Calculated properties

Calculations on Na2AgAsS4 (space group Pmn21) with hybrid DFT (HSE06) (remark: doubtful: it includes the strain energy of another functional's geometry) yield an Ag3AsS4–Na3AsS4 mixing energy (Pmn21 endmembers as reference) of 7.250 meV atom⁻¹.